{"formula": "NbTi₂C₂", "sg": "#166", "xc": "PET-OMAD-S (machine-learned potential)", "remark": "doubtful: the cell is unstable against strain in DFT", "elastic modulus C44 [GPa]": 55.58, "ν_H": 0.277, "polycrystalline longitudinal sound velocity [km s⁻¹]": 7.105, "S-wave velocity of the polycrystalline material [km s⁻¹]": 3.946, "Debye temperature from elastic constants [K]": 568.6}
{"formula": "TlIn4Cl2Br3", "sg": "C2/m", "xc": "r²SCAN", "average nearest-neighbor distance around Tl (CN = 6) [angstrom]": 3.258, "average nearest-neighbor distance around In (CN = 6) [angstrom]": 3.273}
{"formula": "half-Heusler TiIrAs", "xc": "PET-OMAD-S+D3(BJ) (machine-learned potential)", "K_0 [GPa]": 216}
{"formula": "YScN₂", "sg": "#65", "xc": "HSE06", "mean atomic volume [Å3/atom]": 13.0}